BAl3N3Sb (P3m1) by HSE06 => calculated energy band gap 0.00 eV
Al2NP (Pmc21), -4.5% uniaxial strain along [010] by r2SCAN => calculated energy band gap 1.27 eV
Hg3SSe2 (P3m1) by Stillinger-Weber (force field) => average volume per atom 27.1 Å³/atom
WMnFeAl (F-43m), (001) in-plane biaxial strain of +2% by optB88-vdW => average volume per atom 12.9 Å³/atom